Compound; Symmetry; Case; Theory; Ionization potential [eV]
(1 0 2)-oriented AgCd2GaTe4 surface; I-42m, #121; -; r2SCAN+rVV10; 5.35
Ag2PbO2; C2/c; (211) surface; r2SCAN meta-GGA; 5.12
Cu3TaTe4; P-43m; (100) surface; r2SCAN meta-GGA; 4.53
(0 0 1)-oriented Tl2Ti2O5 surface; C2/m, #12; -; r2SCAN meta-GGA; 5.42
(1 1 0)-oriented spinel CuInSnS4 surface; Imma, #74; -; r2SCAN meta-GGA; 5.70
(1 0 0)-oriented RbAg2NbS4 surface; I222, #23; -; r2SCAN+rVV10; 5.58
(1 0 0)-oriented CsCuWTe4 surface; I-4, #82; -; r2SCAN+rVV10; 4.80
(0 0 1)-oriented CoAsP surface; Pbca, #61; no spin; r2SCAN meta-GGA; 5.24